Calculated properties

[PBEsol on r2SCAN+rVV10 geometries] a free-standing (-111) film of 6 cation layers cut from monoclinic (P21/c) HfO2, bare, doped with 1 Ta for Hf and 1 N for O per 44 Å² cell, dopants in the outermost cation layer (remark: the same calculation in r2SCAN+rVV10 missed its lab check): segregation energy from the film's middle (negative if favorable) = -0.427 eV per Ta